Task: estimate the hybrid DFT (HSE06) result for potassium diselenide [P6̄2m, No. 189].
Answer: computed minimum vertical gap between the valence and conduction bands 2.23 eV, computed band-gap energy (incl. SOC) 1.55 eV and computed direct band gap with SOC 2.12 eV

Task: estimate the hybrid DFT (HSE06) result for SrEuMgWO₆ [F4̄3m, No. 216].
Answer: computed minimum vertical gap between the valence and conduction bands 1.69 eV